Calculated properties

When I1 Li1 O3 [#173] (biaxial ε∥ = -0.8%, (0001) plane) is calculated with SCAN+rVV10, the energy relative to the unstrained structure is 0.963 meV per atom and the mean biaxial stress (tension positive) is -1.186 GPa. We ran r²SCAN on Al2 Ga1 N3 [#164] (+2% axial strain in the [11-20] direction) and found that its energy relative to the unstrained structure is 5.167 meV per atom and its tension-positive uniaxial stress is 9.564 GPa. We ran PET-MAD-S 1.6+D3(BJ) (machine-learned potential) on S2 Sn1 [#166] (+4.5% axial strain in the [1-100] direction) and found that its energy relative to the unstrained structure is 15.03 meV per atom and its tension-positive uniaxial stress is 4.560 GPa. We ran GGA-PBEsol on Al1 As1 [#136] (uniaxial [110] strain of -3.6%, laterally clamped) and found that its energy relative to the unstrained structure is 9.347 meV per atom and its tension-positive uniaxial stress is -3.445 GPa.